LDA run on LiRhS₂(101̄0) slab (space group P3̄m1), film thickness 12.4 Å finished: electron affinity χ = 5.32 eV
HISS run on O₄SiSr₂(010) slab (space group Fddd), film thickness 10.2 Å finished: electron affinity χ = 1.78 eV
r2SCAN run on Rb2CdZn2O4 (space group C2/m), (110) surface, 6.5 Å film finished: electron affinity χ = 1.97 eV
HSE06 run on Pb₃S₄Sn(101̄0) slab (space group R3̄m), film thickness 4.8 Å finished: electron affinity χ = 3.95 eV
r2SCAN run on Au₂BrI, 2D sheet (remark: doubtful) finished: electron affinity χ = 2.85 eV
LDA run on HgMgTe₂(110) slab (space group I4̄2d), film thickness 9.1 Å finished: electron affinity χ = 4.10 eV
PBEsol+D3(BJ) run on InGeTe (space group R-3m), sheet, 1 layer finished: electron affinity χ = 4.83 eV
r2SCAN+D4 run on Cs2CaCdI6 (space group P-3m1), (10-10) surface, 21.4 Å film finished: electron affinity χ = 2.85 eV
r2SCAN+D4 run on B₂GaP₂Sb(112̄0) slab (space group P3m1), film thickness 3.6 Å finished: electron affinity χ = 3.98 eV
vdW-DF3-opt2 run on alpha-CaF₂(311) slab, film thickness 16.3 Å finished: electron affinity χ = 2.02 eV
HISS run on AlIn₄P₂Sb₃(010) slab (space group Cm), film thickness 4.4 Å finished: electron affinity χ = 3.51 eV
mBEEF run on PbGe2Br6 (space group C2/m), sheet, 3 layers finished: electron affinity χ = 4.24 eV